First-principles data

| compound | symmetry | system | theory | remark | result |
|---|---|---|---|---|---|
| triclinic H2InAsO5 | No. 2 | Zn dopant on an In site, 1 in 4 | GW (G0W0@r2SCAN) | - | calculated gap between filled and empty levels 2.686 eV |
| rhombohedral Mg2LaAu4Zn | No. 166 | (11-20) face, 4.5 Å film | r2SCAN+D3(BJ)-ATM | doubtful: it includes the strain energy of another functional's geometry | surface energy 1.06 J/m2 |
| tetragonal Hf4TaN4 | No. 87 | - | DFT (PBEsol) | - | volume 12.3 Å³/atom |
| Sr2Pt3Al4Ge | P-4m2 | Pb substituting for Ge, 1 in 4 | r2SCAN meta-GGA | - | density of states within about 0.4 eV of the Fermi level 0.459 states/eV per atom |
| cubic TiPdNiAl | No. 216 | (110) face, 10.6 Å film | DFT (PBEsol) | - | calculated band gap 0.00 eV |
| cubic BaZn3P3 | No. 223 | Mg dopant on a Zn site, 1 in 12 | BEEF-vdW | - | density of states within about 0.4 eV of the Fermi level 0.193 states/eV per atom |
| monoclinic In3PAs2 | No. 4 | Ge dopant on an In site (site 2 of 3), 1 in 12 | r2SCAN meta-GGA | - | lattice constant a 4.282 Å; lattice constant b 6.954 Å; lattice constant c 11.22 Å; mean distance from the doped site to its 4 nearest neighbours 2.500 Å; change in volume per atom -0.804 % |
| La3Zn2Al | - | slab cut parallel to the (110) plane, about 13 Å thick | r2SCAN meta-GGA | - | work function 2.96 eV |
| tetragonal TiCuSb | No. 139 | (001) face, 13.4 Å film | DFT (PBEsol) | - | surface energy 0.93 J/m2 |
| CuB2C8N8 | C2/m | sheet, 1 layer | r2SCAN+D3(BJ)-ATM | - | net moment 0.05 μB/atom |
| cubic LaYAgZn | No. 216 | (110) face, 15.5 Å film | DFT-LDA | - | work function 3.35 eV |
| tetragonal CoAl5 | No. 140 | Mn dopant on a Co site, 1 in 4 | DFT (PBEsol) | - | density of states within about 0.4 eV of the Fermi level 0.446 states/eV per atom; spin polarisation near the Fermi level -8.77 %; net spin moment of the cell 0.874 μB; largest spin moment on one atom 0.767 μB |